Compound  Symmetry  System  Theory  Remark  Result
Sc₃Pd₂Al₃Si  P-62m  -  optB88-vdW  -  electronic DOS in a window of about ±0.2 eV centered on the Fermi energy 0.439 states/eV per atom
HfZr₂  P6/mmm  -  rev-vdW-DF2  -  electronic DOS in a window of about ±0.2 eV centered on the Fermi energy 0.760 states/eV per atom; Fermi-surface average of vF 3.754 10⁵ m/s
W₂IrNi  P4/mmm  constrained to the W₂IrRh lattice  PBEsol  -  electronic DOS in a window of about ±0.2 eV centered on the Fermi energy 0.874 states/eV per atom; Fermi-surface average of vF 3.892 10⁵ m/s
Al2B3P4N  R3m  -  r2SCAN+SOC  -  electronic DOS in a window of about ±0.2 eV centered on the Fermi energy 0.052 states/eV per atom
Pd₅SnGe  P4/mmm  -  SCAN  -  electronic DOS in a window of about ±0.2 eV centered on the Fermi energy 0.163 states/eV per atom
LiCu2Ge  Fm-3m  -  PBEsol  -  electronic DOS in a window of about ±0.2 eV centered on the Fermi energy 0.230 states/eV per atom; Fermi-surface average of vF 10.85 10⁵ m/s; isotropically averaged Drude plasma energy 7.647 eV; direction-averaged ρλ 9.281 10⁻¹⁶ Ω m²
NiAu₃  P4/mmm  -  PBEsol  -  electronic DOS in a window of about ±0.2 eV centered on the Fermi energy 0.627 states/eV per atom; isotropically averaged Drude plasma energy 5.854 eV; bare in-plane plasma frequency ωp,ab 5.796 eV; Drude plasma energy ħω_p along the c axis 5.968 eV; direction-averaged ρλ 10.05 10⁻¹⁶ Ω m²; in-plane ρλ product 10.05 10⁻¹⁶ Ω m²
WGa  Cmcm  -  mBEEF  -  electronic DOS in a window of about ±0.2 eV centered on the Fermi energy 0.609 states/eV per atom; Fermi-surface average of vF 5.069 10⁵ m/s
LaMgGa₂Al  I-4m2  -  LDA  -  electronic DOS in a window of about ±0.2 eV centered on the Fermi energy 0.473 states/eV per atom
B1 cadmium(II) selenide  -  -  r²SCAN  doubtful: the average over energy may be far from the value at the Fermi level itself, and can even change the other way  electronic DOS in a window of about ±0.2 eV centered on the Fermi energy 0.174 states/eV per atom; Fermi-surface average of vF 3.138 10⁵ m/s
MnNi₃S₄  P-43m  (110) biaxial strain, ε = -1.5%  r²SCAN  -  electronic DOS in a window of about ±0.2 eV centered on the Fermi energy 0.530 states/eV per atom; strain energy Es 3.067 meV per atom; avg. in-plane stress (+ = tension) -1.953 GPa
CoPdAg₂In  P3m1  -  WC  -  electronic DOS in a window of about ±0.2 eV centered on the Fermi energy 0.941 states/eV per atom; spin polarization near the Fermi level -58.32 %; largest local spin magnetic moment μ_spin 1.877 Bohr magnetons